Calculated properties

formula & symmetry & system & functional & remark & result \\
\hline
gas-phase reaction TiEt3 → TiEt2 + Et & - & - & a collision-limit estimate on ωB97M-V//PBE0-D3(BJ) & not checked against measurements & common logarithm of an upper bound on the high-pressure-limit rate constant in s⁻¹ at 200 °C -8.2; common logarithm of an upper bound on the high-pressure-limit rate constant in s⁻¹ at 300 °C -3.5; common logarithm of an upper bound on the high-pressure-limit rate constant in s⁻¹ at 400 °C -0.2 \\
gaseous ReF4⁻ & - & triplet, anion of: rhenium tetrafluoride & r2SCAN-D4//ωB97X-D3(BJ) & the singlet is spin-contaminated, so the true gap may differ much; a ground state's spin is unsure & E$_{el}$(S = 0) − E$_{el}$(S = 1) 0.17 eV \\
an isolated pair of neutral Ru and Pt atoms & - & lowest electronic state found, the interaction energy over the bare nuclei's repulsion & scalar-relativistic r2SCAN & not checked against measurements & V(r)/[Z₁Z₂e²/(4πε₀r)] at a separation of 0.4 Å 0.0629; V(r)/[Z₁Z₂e²/(4πε₀r)] at a separation of 0.45 Å 0.0491; V(r)/[Z₁Z₂e²/(4πε₀r)] at a separation of 0.5 Å 0.0387; V(r)/[Z₁Z₂e²/(4πε₀r)] at a separation of 0.6 Å 0.0253; V(r)/[Z₁Z₂e²/(4πε₀r)] at a separation of 0.7 Å 0.0170; V(r)/[Z₁Z₂e²/(4πε₀r)] at a separation of 0.8 Å 0.0113 \\
V_O centre in the near-interface region of the Al$_{2}$O$_{3}$/4H-SiC(0001) system & - & 5.3 Å deep in a-Al$_{2}$O$_{3}$ on C-face 4H-SiC (000$\bar{1}$), interface 2, 3 Al neighbours & HSE06 & one site in one model; a metastable level; a lower structure may be missing; this method missed its lab check & defect level (+2/+1) above E$_{V}$ of 4H-SiC 2.67 eV; ε(+2/+1) relative to the conduction band minimum of 4H-SiC, measured downward 0.46 eV; +2/+1 CTL referenced to the VBM of amorphous Al$_{2}$O$_{3}$ 4.64 eV; E$_{CBM}$(a-Al$_{2}$O$_{3}$) − ε(+2/+1) 0.80 eV \\
(0001)-oriented β-Si$_{3}$N$_{4}$ covered by NH$_{2}$ and NH species at respective areal densities of 6.0 and 6.0 per nm² & - & etch step (*N)2(*NH)TiF + HF(g) + H2O(g) → (*N)2TiF2···*NH2 + H2O(g) (HF adding across the Ti-N back bond (to *NH), with H2O as the proton's relay; Ti in place of the reacting Si atom), cell area 1.50 nm² & transition-state theory on RPBE//r2SCAN+rVV10 & r2SCAN+rVV10 missed its lab check on barriers; a lower path may exist & log10 k (k in s⁻¹, reaction from the adsorbed state, 25 °C) -8.0; log10 k (k in s⁻¹, reaction from the adsorbed state, 250 °C) 0.8; log10 k (k in s⁻¹, reaction from the adsorbed state, 600 °C) 5.4 \\
the aqueous conversion of [CoF(OH)(H2O)4]⁺ (octahedral, singlet) to [CoF(OH)(H2O)4]⁺ (octahedral, quintet) & - & - & ωB97M-V/SMD//B3LYP-D4 with 12 explicit outer waters and a learned potential's vibrations & not checked against measurements; unsure by about 10 kJ/mol & ΔG° at 25 °C 22.0 kJ/mol \\
amorphous indium gallium zinc oxide with an atomic ratio of In:Ga:Zn = 5:1:6 & - & O atom (bonded to 3 In and 1 Zn; 1.92 Å from the defect) at interstitial H (charge -1; as a hydroxyl; nearest metals Zn at 2.3 Å, Zn at 2.4 Å, In at 2.7 Å, In at 2.7 Å and In at 3.1 Å) & r²SCAN & not checked against measurements; a learned potential made the glass; metals trap two of the electrons, and in HSE06 such forms are almost never as stable as charge +1; includes a lasting rearrangement of the glass; without the cell's charged background, about 0.2 eV higher per unit of positive charge; with the core hole its sign may differ & O 1s binding energy shift without final-state effects, relative to the O average in the defect-free film 0.44 eV; initial-state O 1s core-level binding energy shift relative to the same atom in the defect-free structure 0.04 eV \\
Y-substituted polar orthorhombic Hf$_{0.5}$Zr$_{0.5}$O$_{2}$ with Y on 6.25% of cation sites and 1.56% of the O sites vacant to compensate it & - & Hf$_{15}$Zr$_{15}$Y$_{2}$O$_{63}$ SQS (one configuration), (111) film, in-plane strain -3% biaxial, single domain, long axis labelled 1, polarization axis labelled 3 with its sense taken from the fluorite parent & r²SCAN & not checked against measurements & piezoelectric tensor component e$_{33}$ -1.95 C/m2; piezoelectric tensor component e$_{31}$ -0.63 C/m2; piezoelectric tensor component e$_{32}$ -1.84 C/m2; piezoelectric tensor component e$_{15}$ -0.03 C/m2; piezoelectric tensor component e$_{24}$ 0.87 C/m2 \\
amorphous SiO$_{2}$ surface with OH at an areal density of 4.1 nm⁻² & - & C atom (in C4H11OSi; bonded to 3 H and C) of the adsorbed product of the step O-H* + SiMe3(OEt) → O-SiMe2(OEt)* + CH4, at a coverage of 0.69/nm² & r2SCAN ΔSCF on r2SCAN+rVV10 geometries & its lab check passed, but had no case like this; one small patch, and a learned potential made the glass; the surface is metastable, as it has a lower form; the product may have lower forms & C 1s core-level binding energy (CLBE, from the surface's pre-adsorption vacuum level, aligned to one measured peak) 290.44 eV \\
a-Al$_{2}$O$_{3}$ slab with 7.2 surface OH per nm² & - & reaction O-H* + Mo(MeCp)(CO)2(NO) → O-Mo(CO)2(NO)* + MeCpH (Mo(MeCp)(CO)2(NO) = dicarbonyl(methylcyclopentadienyl)(nitrosyl)molybdenum) at a full inhibitor layer of acetic acid (bound by AcOH + OH* → C2H3O2* + H2O; 5.4 per nm²), surface cell area 1.11 nm² & HSE06-D3(BJ)//r2SCAN+rVV10 & not checked against measurements; one patch of a glass that a learned potential made; the reference layer relaxed to a lower form; the slab has a lower form & apparent activation energy relative to the separated reactants 2.64 eV; reaction barrier from the adsorbed state 3.29 eV; change in transition-state energy due to the inhibitor (inhibited − uninhibited, most favorable site on each) 2.43 eV; reaction energy before product desorption, relative to the separated reactants 2.04 eV; reaction energy from the separated reactants to the separated products 2.27 eV \\
elementary step MoI$_{3}$* + * → MoI$_{2}$* + I* on tetragonal MoSi$_{2}$(112) with Si termination & - & - & RPBE//rev-vdW-DF2 & this method puts whole depositions too far uphill & ΔE$_{r}$ (each adsorbed species calculated separately) -0.44 eV \\
PtGa & P2$_{1}$3 & r2SCAN-optimized geometry & r2SCAN with spin–orbit coupling + Boltzmann transport with a constant mean free path & not checked against measurements & Δρ$_{⊥}$/ρ$_{0}$ (orbital, averaged over three axes, Bλ = 100 T·nm) 2.2 %; Δρ$_{⊥}$/ρ$_{0}$ (orbital, averaged over three axes, Bλ = 1000 T·nm) 80 %; orbital LMR at B × MFP = 100 T nm (mean of three axes) 0.45 %; orbital LMR at B × MFP = 1000 T nm (mean of three axes) 6.8 % \\
SiO$_{2}$ on strained Si$_{0.75}$Ge$_{0.25}$(001) lattice-matched in plane to Si & - & Ge atom (bonded to 3 Si at 2.39 to 2.46 Å and 1 Ge at 2.49 Å; 0.5 Å into the Si0.75Ge0.25 from the interface) in a stack & PBEsol ΔSCF on HSE06 geometries & atoms' shifts narrowly missed their lab check; one small model of the interface; the alloy is an ordered stand-in & Ge 2p BE shift (reference: mean peak position inside the Si$_{0.75}$Ge$_{0.25}$) 0.10 eV; initial-state ΔBE(Ge 2p) vs. mean line in the Si$_{0.75}$Ge$_{0.25}$ interior 0.00 eV; final-state screening component of the Ge 2p XPS shift from the mean line in the bulk-like region of the Si$_{0.75}$Ge$_{0.25}$ 0.10 eV \\
amorphous indium gallium zinc oxide with an atomic ratio of In:Ga:Zn = 1:1:4 & - & Zn atom (bonded to 4 O; 2.03 Å from the defect) at an O vacancy (charge +2; the missing O was bonded to 2 In, 1 Ga and 1 Zn; nearest metals In at 1.9 Å, Zn at 2.0 Å, Ga at 2.4 Å, In at 2.6 Å and Zn at 3.2 Å) & LAK on r2SCAN geometries & such values missed their lab check; a learned potential made the glass & ⁶⁷Zn quadrupolar coupling constant C_Q 37.2 MHz \\
the aqueous cleavage of the B-N bond of B(NH2)(OH)-NHB(NH2)2 (a cluster model of boron nitride) by F⁻ & - & 3 further explicit waters, etchant at 1 mol/L, associative path & ωB97M-V/C-PCM//B3LYP-D4 & this method missed its lab check & Δ‡G at 25 °C (greatest increase from the reactants or any preceding local minimum) 91.4 kJ/mol; log10(k$_{Eyring}$/s⁻¹) per bond at 25 °C with 1 mol/L etchant -3.2 \\
the reaction CH3CH* → CH2CH* + H* on W(110) & - & - & r2SCAN+rVV10//rev-vdW-DF2 & not checked against measurements & ΔE$_{r}$ (each adsorbed species calculated separately) -0.95 eV \\